Calculated properties

- hexagonal Nb3Se4 [P6_3/m, No. 176], Pd_Nb center, 1 out of 12: SOGGA density of states within about 0.4 eV of the Fermi energy 0.406 states/eV per atom
- trigonal Zr6FeSi2 [P31m, No. 157]: PBEsol density of states within about 0.4 eV of the Fermi energy 1.014 states/eV per atom
- triclinic NbW3Se5Te3 [P1, No. 1], Br_Se center (site 5 of 5), 1 out of 10: rVV10 density of states within about 0.4 eV of the Fermi energy 0.373 states/eV per atom
- orthorhombic La2Pd5Pt7Sb2 [Fmm2, No. 42]: r2SCAN density of states within about 0.4 eV of the Fermi energy 0.345 states/eV per atom, formation energy referenced to the P4/mmm phases of LaPd6Sb and LaPt6Sb -22.02 meV atom⁻¹
- niggliite (PtSn), Y_Pt center, 1 out of 16: HSE06 density of states within about 0.4 eV of the Fermi energy 0.342 states/eV per atom
- La3Y5S8 [R-3m]: HSE06 density of states within about 0.4 eV of the Fermi energy 0.408 states/eV per atom
- Mg14AgIn [P4/mmm]: optPBE-vdW density of states within about 0.4 eV of the Fermi energy 0.422 states/eV per atom
- orthorhombic La2Rh4GaAs3 [C222, No. 21], Pt_Rh center (site 2 of 3), 1 out of 12: r2SCAN density of states within about 0.4 eV of the Fermi energy 0.636 states/eV per atom
- AlB2-type titanium diboride [P6/mmm, No. 191], Pb_Ti center, Pb doping level: 25%: HSE06 density of states within about 0.4 eV of the Fermi energy 0.192 states/eV per atom
- tetragonal BaAl4 [I4/mmm, No. 139], biaxially strained by -1.5% in the (001) plane: PBEsol density of states within about 0.4 eV of the Fermi energy 0.306 states/eV per atom
- Hf8Ti8Al31Ga [R3m]: SG4 density of states within about 0.4 eV of the Fermi energy 0.435 states/eV per atom
- rhombohedral La2Ir3Ga [R-3m, No. 166]: optB88-vdW density of states within about 0.4 eV of the Fermi energy 0.554 states/eV per atom
- trigonal Ba3Sc2BiO9 [P-3m1, No. 164]: PBEsol density of states within about 0.4 eV of the Fermi energy 0.596 states/eV per atom
- orthorhombic V5Au [Cmmm, No. 65]: PBEsol density of states within about 0.4 eV of the Fermi energy 1.020 states/eV per atom
- RhPtCuAl [F-43m], Ag substituting for Cu, 1 in 8: HSE06 density of states within about 0.4 eV of the Fermi energy 0.251 states/eV per atom
- orthorhombic Sr2Pt5Ag5 [Pmmm, No. 47], Au_Pt center (next to 5 Ag and 3 Pt), 1 out of 10: mBEEF density of states within about 0.4 eV of the Fermi energy 0.346 states/eV per atom
- tetragonal BaYB12 [P4/mmm, No. 123], O_B center (site 1 of 3), 1 out of 24: HSE06 density of states within about 0.4 eV of the Fermi energy 0.058 states/eV per atom
- monoclinic SnSi6CGe6 [Cm, No. 8], P_Ge center (site 6 of 6), 1 out of 18: PBEsol density of states within about 0.4 eV of the Fermi energy 0.080 states/eV per atom
- ZrMo2Se4Te2, ultrathin sheet: PBEsol density of states within about 0.4 eV of the Fermi energy 0.454 states/eV per atom
- trigonal Sn3Ge4C [P3m1, No. 156], neutral V_Ge center (site 3 of 4), 32-site supercell: LDA density of states within about 0.4 eV of the Fermi energy 0.255 states/eV per atom
- Hf2TiTe6, neutral Ti_Te center (next to 3 Hf) in a sheet, 27-site supercell: PBEsol density of states within about 0.4 eV of the Fermi energy 0.629 states/eV per atom
- D03 Fe3Ga [Fm-3m], Hg substituting for Ga, 25% Hg: HSE06 (remark: doubtful: the average over energy may be far from the value at the Fermi level itself, and can even change the other way) density of states within about 0.4 eV of the Fermi energy 0.382 states/eV per atom, spin polarisation near the Fermi level -37.38 %
- tetragonal Li2CaZrAs4 [P4mm, No. 99]: SCAN density of states within about 0.4 eV of the Fermi energy 0.247 states/eV per atom
- ZrWCoSi2 [I-4m2], Mo substituting for W, 1 in 5: HSE06 density of states within about 0.4 eV of the Fermi energy 0.379 states/eV per atom, spin polarisation near the Fermi level 2.76 %, net magnetic moment of the simulation cell (spin only) 11.84 μB, largest local spin magnetic moment μ_spin 1.865 μB